Calculated properties

[r2SCAN meta-GGA] BaPdSn2 in R-3m: atomic volume = 28.7 Å³/atom
[DFT (PBEsol)] orthorhombic Ag2SnSe3 in No. 44: lowest zone-centre optic mode frequency (negative when imaginary) = 20.66 cm^-1
[HSE06 hybrid DFT] KRb3Cl4F4 in Amm2: computed electronic band gap = 4.70 eV
[optB88-vdW] tetragonal Ti8Si5C in No. 82: density of states N(E) averaged over approximately E_F ± 0.4 eV = 0.682 states/eV per atom
[DFT-LDA] orthorhombic Si2Ge3C in No. 44: density of states N(E) averaged over approximately E_F ± 0.4 eV = 0.046 states/eV per atom, polycrystalline shear modulus in the Voigt-Reuss-Hill approximation = 77.64 GPa, Hill-averaged Young's modulus = 187.6 GPa, max. Γ phonon freq. (computed cell) = 656.4 cm^-1, mixing energy relative to Si5C and Ge5C in the Imm2 structure = 75.53 meV/atom, Poisson's ratio from the Hill-averaged bulk and shear moduli = 0.208
[DFT (PBEsol)] tetragonal Cu2CdPbTe4 in No. 121: density of states N(E) averaged over approximately E_F ± 0.2 eV = 0.264 states/eV per atom, polycrystalline shear modulus in the Voigt-Reuss-Hill approximation = 15.80 GPa, Hill-averaged Young's modulus = 42.70 GPa, elastic stiffness constant C11 = 60.90 GPa, elastic stiffness constant C12 = 41.41 GPa, elastic stiffness constant C13 = 41.24 GPa
[r2SCAN meta-GGA] monoclinic B4N3P in No. 8, -1% biaxial strain parallel to (001): a-axis lattice constant = 8.999 Å, b lattice parameter = 2.701 Å, cell length c = 4.794 Å, D_calc = 3.364 g/cm³, mean nearest-neighbor separation = 1.612 Å, shortest center-to-vertex distance in the N coordination polyhedron = 1.555 Å
[HSE06 hybrid DFT] orthorhombic PbSi4C2Ge3 in No. 44 (remark: without LO-TO splitting): maximum zone-center phonon frequency (no LO-TO splitting) = 869 cm^-1
[DFT (PBEsol)] triclinic Na2InYIBr5 in No. 1: enthalpy of formation = -1.57 eV atom⁻¹
[HSE06 hybrid DFT] Zn2Hf2SO5 in P1: polycrystalline longitudinal sound velocity = 5.836 km s⁻¹, shear sound speed (polycrystalline) = 2.984 km s⁻¹, Debye characteristic temperature from elastic data = 423.9 K
[PET-MAD-S 1.6+D3(BJ) (machine-learned potential)] orthorhombic Y4Se3SCl4 in No. 42, strained +2.25% in shear between [100] and [001] (remark: without LO-TO splitting): maximum zone-center phonon frequency (no LO-TO splitting) = 276 cm^-1
[r²SCAN-L] Sn3SiGe4 in Amm2, +0.5% biaxial strain in the (100) plane: density of states N(E) averaged over approximately E_F ± 0.2 eV = 0.059 states/eV per atom
[TM] V3Mo2 in R-3m, -0.75% uniaxial strain along [0001]: atomic volume = 14.1 Å³/atom
[PET-MAD-S 1.6 (machine-learned potential)] orthorhombic Pt2SeS in No. 69: enthalpy of formation = -0.44 eV atom⁻¹
[TM] orthorhombic La3Zn2Sn2 in No. 71: enthalpy of formation = -0.68 eV atom⁻¹
[PET-OMAD-S (machine-learned potential)] hexagonal KCdP in No. 194: incompressibility = 31 GPa
[vdW-DF-C09] monoclinic MgZnCd2S3Se in No. 8: atomic volume = 23.6 Å³/atom
[WC] cubic Pd3Zn in No. 221: density of states N(E) averaged over approximately E_F ± 0.2 eV = 1.020 states/eV per atom, average band velocity magnitude at E_F = 3.599 10⁵ m/s
[MS-B86bl] tetragonal PdCl4 in No. 109 (remark: doubtful: it relaxed to a cell whose proportions differ from the given one's by over 8%): atomic volume = 25.6 Å³/atom
[DFT-LDA] trigonal TiGe2O6 in No. 162 (remark: without LO-TO splitting): maximum zone-center phonon frequency (no LO-TO splitting) = 772 cm^-1
[MACE-MPA-0 (machine-learned potential)] MgInAlO4 in Imma: lowest zone-centre optic mode frequency (negative when imaginary) = 100.7 cm^-1
[HSE06+D3] trigonal HfPtS4 in No. 164, -1% biaxial strain parallel to (0001): computed electronic band gap = 1.46 eV
[DFT (PBEsol)] tetragonal Sc3Co2Ga in No. 123, ε_[001] = -3.6%, uniaxial: magnetic moment per atom = 0.12 μB per atom
[DFT (PBEsol)] tetragonal Cs4RbCuO2Te in No. 123, strained +2.25% in shear between [110] and [001] (remark: without LO-TO splitting): maximum zone-center phonon frequency (no LO-TO splitting) = 608 cm^-1
[DFT (PBEsol)] trigonal Sr2SH2 in No. 164: atomic volume = 20.3 Å³/atom
[DFT (PBEsol)] tetragonal Ti2RuZn in No. 123: density of states N(E) averaged over approximately E_F ± 0.2 eV = 0.445 states/eV per atom, average band velocity magnitude at E_F = 3.028 10⁵ m/s, polycrystalline shear modulus in the Voigt-Reuss-Hill approximation = 81.07 GPa, Hill-averaged Young's modulus = 209.7 GPa, elastic stiffness constant C11 = 303.3 GPa, elastic stiffness constant C12 = 108.7 GPa
[G0W0+BSE] tetragonal NaInCl4 in No. 82: ground-state direct-exciton binding energy = 1.879 eV, optical gap (lowest bright exciton) = 5.543 eV, refractive index at 589 nm including excitonic effects = 1.578
[r2SCAN meta-GGA] tetragonal MgPtPd2 in No. 123, +2% biaxial strain parallel to (001) (remark: without LO-TO splitting): maximum zone-center phonon frequency (no LO-TO splitting) = 258 cm^-1
[PET-OMat-S (machine-learned potential)] tetragonal Ti3Cu2Zn in No. 123: polycrystalline shear modulus in the Voigt-Reuss-Hill approximation = 42.04 GPa, Hill-averaged Young's modulus = 112.5 GPa, elastic stiffness constant C11 = 142.9 GPa, elastic stiffness constant C12 = 103.0 GPa, elastic stiffness constant C13 = 104.2 GPa, elastic stiffness constant C33 = 137.3 GPa
[DFT (PBEsol)] monoclinic Zn2Ge2P3Sb in No. 5, ε_[010] = -3.6%, uniaxial: lowest zone-centre optic mode frequency (negative when imaginary) = 72.74 cm^-1
[TASK] tetragonal YLuNb2O8 in No. 82 (remark: doubtful): reciprocal of the direction-averaged inverse hole effective mass = 2.248 m₀
[DFT (PBEsol)] trigonal CaMg2P2O8 in No. 147 (remark: doubtful): reciprocal of the direction-averaged inverse hole effective mass = 3.926 m₀